SiH₄ adsorbate on non-crystalline SiO₂ with an areal density of 4.1 OH groups per nm², molecularly adsorbed at 0.69 per nm² by RPA@PBEsol//r2SCAN+rVV10 (remark: not checked against measurements; one small patch, and a learned potential made the glass; the surface is metastable, as it has a lower form) → E_ads (negative for stable adsorption) -0.23 eV